First-principles data

With r2SCAN+rVV10, we obtain for triclinic C3H11NO7P2Zn (P-1) a C11 of 53.0 GPa, a C12 of 23.4 GPa, a C13 of 19.7 GPa, a C22 of 75.5 GPa, a C23 of 13.5 GPa and a C33 of 47.9 GPa.
With r2SCAN+U, we obtain for monoclinic nickel metaborate (C2/c) a C46 of -19.1 GPa.
With r²SCAN, we obtain for CrSiSe2F (P4/mmm) a C11 of 160 GPa, a C12 of 59.8 GPa, a C13 of 14.3 GPa, a C33 of 197 GPa, a C44 of 21.7 GPa and a C66 of 68.1 GPa.
With r²SCAN, we obtain for BaPtZnGa (R3m) a C11 of 134 GPa, a C12 of 67.3 GPa, a C13 of 27.2 GPa, a C33 of 88.0 GPa, a C44 of 10.7 GPa and a C14 of -2.4 GPa.
With r²SCAN, we obtain for trigonal Co2Ni7 (P-31m) a C11 of 412 GPa, a C12 of 148 GPa, a C13 of 116 GPa, a C33 of 423 GPa, a C44 of 85.5 GPa and a C15 of 40.5 GPa.
With r²SCAN, we obtain for orthorhombic Hf3Mn2Ga6 (Pmmn) a C11 of 217 GPa, a C12 of 53.5 GPa, a C13 of 52.2 GPa, a C22 of 216 GPa, a C23 of 68.5 GPa and a C33 of 219 GPa.
Calculations on orthorhombic Al2Sn2S5 (Pna2_1) with r²SCAN yield a C44 of 25.0 GPa, a C55 of 12.9 GPa and a C66 of 10.6 GPa.
Calculations on tetragonal ThSiS (I4/mmm) with r²SCAN yield a C11 of 198 GPa, a C12 of 61.8 GPa, a C13 of 66.9 GPa, a C33 of 184 GPa, a C44 of 66.4 GPa and a C66 of 77.6 GPa.
Calculations on monoclinic SrLaMnN4 (P2_1/m) with r²SCAN yield a C46 of -8.8 GPa.
With r²SCAN, we obtain for Ta4MoS8 (P63/mmc) a C11 of 230 GPa, a C12 of 64.4 GPa, a C13 of 44.8 GPa, a C33 of 152 GPa and a C44 of 64.5 GPa.
Calculations on TaVAl (Imma) with r²SCAN yield a C44 of 145 GPa, a C55 of 118 GPa and a C66 of 112 GPa.
Calculations on monoclinic C4H18B12 (C2/c) with r2SCAN+rVV10 yield a C46 of -1.6 GPa.
Calculations on cubic Zr7Sn (Fm-3m) with r²SCAN yield a C11 of 120 GPa, a C12 of 86.1 GPa and a C44 of 62.0 GPa.
With r²SCAN, we obtain for AlB2-type gadolinium diboride a C11 of 278 GPa, a C12 of 85.0 GPa, a C13 of 76.0 GPa, a C33 of 325 GPa and a C44 of 155 GPa.
With r²SCAN, we obtain for trigonal SrYPd2Ga2 (P-3m1) a C11 of 119 GPa, a C12 of 76.6 GPa, a C13 of 49.1 GPa, a C33 of 76.7 GPa, a C44 of 22.3 GPa and a C14 of 1.1 GPa.
Calculations on La6Ge2SiSe3 (C2/m) with r2SCAN+rVV10 yield a C11 of 139 GPa, a C12 of 23.3 GPa, a C13 of 24.4 GPa, a C22 of 108 GPa, a C23 of 58.2 GPa and a C33 of 105 GPa.